When the reaction Ru(EtCp)(dmpd)* → Ru(CH3C(CH)CHC(CH2)CH3)(EtCp)* + H* on Ru(0001) precovered with 3.8 NH per nm² (1.59 nm² cell, dmpd: 2,4-dimethylpentadienyl) is calculated with r2SCAN+rVV10//rev-vdW-DF2 (remark: the same calculation in rev-vdW-DF2 missed its lab check on clean surfaces' barriers), the E<sub>TS</sub> − E<sub>IS</sub>, with the adsorbed reactant as initial state is 0.57 eV and the transition-state destabilisation relative to the clean surface, both energies referenced to the gas (positive = less stable) is 0.92 eV. When the reaction AlHF2* → AlF2* + H* on Mo(110) is calculated with RPBE//rev-vdW-DF2 (remark: a bond is so stretched that an adsorbate may be little more than its pieces), the E<sub>TS</sub> − E<sub>IS</sub>, with the adsorbed reactant as initial state is 0.02 eV.